First-principles data

compound, symmetry, system, theory, Seebeck coefficient with 10¹⁹ holes per cm³ at 300 K by AMSET [μV/K], peak power factor with holes at 300 K by AMSET [μW/(cm K²)], peak power factor with holes at 300 K by AMSET along the best axis [μW/(cm K²)], ratio of the best axis's peak power factor with holes at 300 K by AMSET to the worst axis's at that doping, peak figure of merit with holes at 300 K for an assumed lattice
GeIn2MgN4, "Pmn21, orthorhombic", "temperature: 300, bands: hse06, carriers: holes, doping: 19", "AMSET without the carriers' screening of phonons (r2SCAN's bands fitted to HSE06's, with spin-orbit coupling)", 380, 9.4, 11.0, 1.5, 0.23
Cu2S2Se2SiZn, "P1, triclinic", "temperature: 300, bands: hse06, carriers: holes, doping: 19", "AMSET without the carriers' screening of phonons (r2SCAN's bands fitted to HSE06's, with spin-orbit coupling)", 291, 9.0, 11.8, 1.5, 0.18
Ag2AlGaO4, "P-3m1, trigonal", "temperature: 300, bands: hse06, carriers: holes, doping: 19", "AMSET (r2SCAN's bands fitted to HSE06's, with spin-orbit coupling)", 542, 71.6, 86.8, 2.1, 1.04
Be2CuGaTe4, "I-4, tetragonal", "temperature: 300, bands: hse06, carriers: holes, doping: 19", "AMSET without the carriers' screening of phonons (r2SCAN's bands fitted to HSE06's, with spin-orbit coupling)", 250, 13.7, 13.8, 1.0, 0.33